DFT results

compound; space group; case; theory; remark; result
Na3In; Fm-3m, cubic; at the lattice parameters of Na3Hg; DFT (PBEsol); -; "DOS near EF (about ±0.2 eV) 0.555 states/eV per atom; average electron speed at the Fermi level 6.475 10⁵ m/s"
ScBN2; R3m, rhombohedral; -; PET-OMat-S (machine-learned potential); without LO-TO splitting; highest Γ-point phonon frequency 966 cm-1
Sr2CuAsO6; Fm-3m, cubic; -; DFT (PBEsol); -; DOS near EF (about ±0.2 eV) 0.575 states/eV per atom
NbMo3S7Se; P3m1, trigonal; -; PBE+D3(BJ); -; enthalpy of formation -1.00 eV per atom
Cd2Hg2Cl3I5; Pmm2, orthorhombic; -; PBE+D3(BJ); -; volume 35.3 Å^3/atom
TaAl; R-3m, rhombohedral; -; DFT (PBE); -; "single-crystal elastic constant C13 67.50 GPa; single-crystal elastic constant C33 304.6 GPa; single-crystal elastic constant C44 30.52 GPa"
HgBi3; I4/mmm, tetragonal; -; DFT (PBEsol); doubtful; DOS near EF (about ±0.2 eV) 0.536 states/eV per atom
BaSrCuO3; Imm2, orthorhombic; +2% biaxial strain in (001), no Poisson relaxation; AM05; -; theoretical energy band gap 0.00 eV